Simulation summary

| Compound | Space group | System | Theory | DOS near EF (about ±0.4 eV) [states/eV per atom] |
|---|---|---|---|---|
| La4PdPSe2 | P2/m | - | rev-vdW-DF2 | 0.675 |
| Mo3ReS6Se2 | Imm2 | - | HSE06+D3(BJ) | 0.181 |
| TiAl3 | I4/mmm | Hg substituting for Al (site 1 of 5), 4.17% Hg | r²SCAN+SOC | 0.392 |
| SnS | Amm2 | Cl substituting for S (4-fold site), 1 in 12 | optPBE-vdW | 0.159 |